r2SCAN on r2SCAN+rVV10 geometries gives an O atom (in C4FeO4; bonded to C; one of 2 alike) of the adsorbed product of the step Fe(CO)5 → Fe(CO)4* + CO on hydroxylated monoclinic HfO2(-111), with 2.3 terminal OH and 2.3 bridging OH per nm² (coverage 0.76 per nm²) (remark: the product may have lower forms) a ground-state Bader charge of O of -1.14 e.

r2SCAN on r2SCAN+rVV10 geometries predicts that a surface O atom (bonded to H and Si, and to Ga of the adsorbate; donating an H bond to O; 0.1 Å below the adsorbate-free surface's top heavy atom) beside the adsorbed product of the step O-GaMe2* + O3 → O-GaMe(OOOMe)* (earlier: GaMe3 binds at O-H and loses Me as CH4) on silanol-terminated SiO₂ (α-cristobalite, (101) face) with 4.9 single ≡Si–OH sites per nm² (coverage 0.61 × 10¹⁴ cm⁻²) (remark: the product may have lower forms) has a ground-state Bader charge of O of -1.47 e and a Q_Bader of O (final state, incl. core-hole charge) of -1.04 e.